beta-Ga₂O₃, defect pair of a Be substitutional on Ga and a Zr substitutional on Ga, C1-symmetry pair on gallium sites with coordination numbers 4 and 6, Q = 0 e by DFT (r2SCAN) -> mean distance from Be to 2 O neighbours (for the defect's Be) 1.651 Å, net spin moment 0 μB